DFT (PBEsol) run on intergranular iridium vacancy transport in CsCl-type IrAl along the Σ3 (112)[11̄0] symmetrical tilt boundary (remark: not checked against measurements) finished: migration barrier in the easiest direction minus the bulk's, plus the segregation energy = -0.62 eV
DFT (r2SCAN) run on diffusion of the Si self-interstitial along the coincidence interface of tetragonal MoSi2(110) with bcc Ta(110), matched at 3:7 surface cells, rotated by 24.7°, Ta strained by 1.4% and -3.1% (remark: this method missed its lab check; an idealized interface) finished: migration barrier in the easiest direction minus the bulk's, plus the segregation energy = -2.56 eV